DFT results

| compound | case | method | remark | quadrupole coupling C_Q of ¹⁷O [MHz] | field-gradient asymmetry η |
|---|---|---|---|---|---|
| low-density a-InGaZnO₄ (ρ = 4.75 g/cm³) | O atom (bonded to 3 In; 3.47 Å from the defect) at an O vacancy (charge +2; the missing O was bonded to 2 In and 1 Ga; nearest metals Ga at 1.7 Å, In at 2.5 Å, In at 2.7 Å, Zn at 3.1 Å and In at 3.4 Å) | r²SCAN | such values missed their lab check; a learned potential made the glass | 4.06 | 0.55 |